According to HSE06, Cs4CdSb4As10 (space group C2) has a calculated minimum direct energy gap of 1.78 eV and a calculated band gap including spin-orbit coupling of 1.59 eV.
At the HSE06 level, CuZnGeO4 (space group C2221) shows a calculated minimum direct energy gap of 3.22 eV, a crystal density of 6.09 g/cm³ and an E_compound − E_competing phases of 20 meV/atom.
At the HSE06 level, Gd3NbO7 (gadolinium niobium oxide) (space group Cmcm) shows a calculated minimum direct energy gap of 4.54 eV.
At the HSE06 level, Ca2RuCl6 (calcium ruthenium chloride) (space group C2/m) shows a calculated minimum direct energy gap of 3.50 eV and a calculated band gap including spin-orbit coupling of 3.47 eV.
According to HSE06, LiBeSb (lithium beryllium antimonide) (space group P63mc) has a calculated minimum direct energy gap of 1.77 eV and a calculated band gap including spin-orbit coupling of 1.13 eV.
According to HSE06, Sr5GdYAl(BNO2)(BO3)5 (space group P1) has a calculated minimum direct energy gap of 5.24 eV.
At the HSE06 level, Cs2AgYBr6 (cesium silver yttrium bromide) (space group I4/m) shows a calculated minimum direct energy gap of 5.08 eV.
According to HSE06, MgVO2 (magnesium vanadium oxide) (space group P2/c) has a calculated minimum direct energy gap of 3.38 eV.